Computed values

## ordered Cd0.375Zn0.625S0.625Se0.375 (No. 8), under uniaxial strain of +1.6% in the [010] direction
PBE results
CBM effective mass: 0.12 m₀

## SnGeBi4Te8, sheet, +1.2% biaxial strain in its plane
PBE results
CBM effective mass: 0.10 m₀

## Al3SbPAs (No. 156)
PBE results
remark: doubtful
CBM effective mass: 0.14 m₀

## ordered PbHf0.5Ti0.5O3 (No. 38)
PBEsol results
remark: doubtful
CBM effective mass: 0.78 m₀

## Ba3HfSn2O9 (P4/mmm)
SCAN results
CBM effective mass: 0.27 m₀

## Mg3SnO4 (No. 8)
LDA results
remark: doubtful
CBM effective mass: 1.15 m₀

## Pb2ZrSnO6 (No. 99)
revPBE results
CBM effective mass: 0.38 m₀

## ScBa2TaO6 (No. 123), ordered P4/mmm structure with 67% unlike-atom pairs
PW91 results
CBM effective mass: 0.59 m₀